DFT results

compound; space group; functional; computed energy band gap [eV]; measured
Sr2SiO4; P21/m; HISS; 7.10; -
orthorhombic Rh₅Cu₂; No. 71; LDA; 0.00; -
monoclinic ZrTiFe₂H₂; No. 12; PBEsol+DMFT; 0.00; -
hexagonal Fe₃Si; No. 194; HSE06; 0.00; Fe3Si (Fm-3m): band gap = 0 eV (metallic, no gap)